formula & case & method & remark & Arrhenius activation energy of the surface reaction starting from the adsorbed state at 250 °C [eV] & decadic logarithm of the rate coefficient in s⁻¹ for reaction out of the adsorbed state at 250 °C & log10 of the reverse rate constant in s⁻¹ at 250 °C & log10 γ (γ = reaction probability per collision) at 250 °C \\
\hline
amorphous HfO2 with 6.7 OH per nm² & reaction O-H* + Y(MeCp)3 → O-Y(MeCp)2* + MeCpH (Y(MeCp)3 = tris(methylcyclopentadienyl)yttrium) at a full inhibitor layer of (dimethylamino)trimethylsilane (bound by SiMe3(NMe2) + H* → SiC3H9* + C2H7N; 2.5 per nm²), 1.19 nm² cell, gas at 10 Pa & transition-state theory on optB88-vdW//r²SCAN+rVV10 & not checked against measurements; a surface atom is drawn up, over an unknown barrier; an unconfirmed saddle; one patch of a glass that a learned potential made; with estimated vibrations & 2.24 & -10.5 & 7.0 & -18.1 \\